Calculated properties

* Bi$_{2}$Mg$_{8}$Te$_{5}$ (space group P3m1), element: Te: r2SCAN, initial state alone site-averaged Te 3d5/2 BE (initial-state approximation) 571.35 eV, span of 3d5/2 core-level energies over all tellurium sites without final-state effects 0.09 eV
* ordered Mg$_{0.5}$Hg$_{0.5}$Te (space group I$\bar{4}$2d), element: Te: r2SCAN, initial state alone site-averaged Te 3d5/2 BE (initial-state approximation) 570.96 eV, span of 3d5/2 core-level energies over all tellurium sites without final-state effects 0.00 eV
* HgBe$_{7}$Te$_{8}$ (space group F$\bar{4}$3m), element: Te: r2SCAN, initial state alone site-averaged Te 3d5/2 BE (initial-state approximation) 571.52 eV, span of 3d5/2 core-level energies over all tellurium sites without final-state effects 0.15 eV